First-principles data

MoVSn2S8 (#156), tellurium-on-sulfur substitution (site 2 of 8), 1/32 substitution | DFT (LDA) (remark: doubtful: it includes the strain energy of another functional's geometry) | substitution energy 1.0 eV
Ti3Ni (Pm-3n), Zn substituting for Ni, 1 in 8 | BEEF-vdW | substitution energy 0.3 eV
Nb2Mo3N5 (#187), carbon-on-nitrogen substitution (site 3 of 3), 1/20 substitution | DFT-PBEsol | substitution energy 0.1 eV
Cu5Si2S7 (#1), nickel-on-copper substitution (site 3 of 3), 1/10 substitution | DFT-PBEsol | substitution energy 0.2 eV
Mg2CuInSe4 (Cm), Hf substituting for In, 1 in 6 | DFT (LDA) (remark: doubtful: it includes the strain energy of another functional's geometry) | substitution energy -0.5 eV
LuBi2O4At (#123), tin-on-bismuth substitution, 1/8 substitution | PET-MAD-S 1.6 (machine-learned potential) | substitution energy 0.4 eV
lithium niobite (LiNbO2), platinum-on-niobium substitution, 1/8 substitution | optB88-vdW (remark: doubtful: it includes the strain energy of another functional's geometry) | substitution energy 6.5 eV
Pd3Tl2Se2 (#166), tellurium-on-selenium substitution, 1/8 substitution | hybrid DFT (HSE06) | substitution energy 0.2 eV
ordered W0.75Mo0.25SeTe (#187), tantalum-on-molybdenum substitution, 1/4 substitution | optB88-vdW (remark: doubtful: it includes the strain energy of another functional's geometry) | substitution energy -0.7 eV
dihafnium silicide (#140), zirconium-on-hafnium substitution, 1/16 substitution | DFT (r2SCAN) | substitution energy 0.0 eV
ordered Hf0.5Zr0.5S1.5Te0.5 (#164), chlorine-on-sulfur substitution (site 3 of 3), 1/18 substitution | HSE06+D3(BJ) (remark: doubtful: it includes the strain energy of another functional's geometry) | substitution energy 0.1 eV
Si8Ge3Sn5 (P1), As substituting for Sn (next to 1 Ge and 3 Si), 1 in 10 | hybrid DFT (HSE06) (remark: doubtful) | substitution energy 0.6 eV
LaIrPdAs2 (#129), zirconium-on-lanthanum substitution, 1/8 substitution | vdW-DF2 (remark: doubtful: it includes the strain energy of another functional's geometry) | substitution energy 2.8 eV
MgScCu2 (#225), cadmium-on-magnesium substitution, 1/8 substitution | vdW-DF2 (remark: doubtful: it includes the strain energy of another functional's geometry) | substitution energy 0.2 eV
TaNb2CrN2 (#129), nickel-on-chromium substitution, 1/8 substitution | PET-OMat-S (machine-learned potential) | substitution energy 0.6 eV
Sr2Hf3S8 (C2/m), Br substituting for S (site 1 of 3), 1 in 16 | PET-MAD-S 1.6 (machine-learned potential) | substitution energy 0.4 eV